Computed values

formula; space group; theory; calculated smallest direct gap [eV]
Cs4SSe; R-3m, rhombohedral; DFT-LDA; 1.862